Calculated properties

formula & functional & interface energy [J/m²] \\
\hline
Si(001)–TiSi interface, with interfacial Ga & DFT (r2SCAN) & 1.50 \\
AlGaAs$_{2}$(110)–Nb$_{3}$Ga interface & DFT (r2SCAN) & 0.75 \\